Computed values

r2SCAN with semicore states predicts that a Ga atom (bonded to 5 O at 1.83 to 2.06 Å) in a-InGaZnO4 (cooling rate 3 K/ps) (pristine, quenched model 4) (remark: such values missed their lab check; a learned potential made the glass) has a ⁷¹Ga NMR quadrupolar coupling parameter C_Q of 22.6 MHz.